- Ga4NP3 (P-43m, cubic): PBEsol (remark: doubtful: it includes the strain energy of another functional's geometry) ΔH_mix relative to GaN (F-43m) and GaP (F-43m) 151.4 meV per atom
- Ga4N3P (P-43m, cubic): PET-OMat-S (machine-learned potential) ΔH_mix relative to GaN (F-43m) and GaP (F-43m) 197.5 meV per atom